First-principles data

ZnO in Pm-3n, N substituting for O, 1 in 12 by AM05 => calculated largest Eg near the Fermi energy 0.869 eV, calculated electronic gap between occupied and empty levels 0.000 eV; vs measured: undoped ZnO (phase not stated): band gap 3.37 eV (bulk literature value)
BaCF in C2/m, N substituting for C, 1 in 8 by HSE => substitution energy -0.62 eV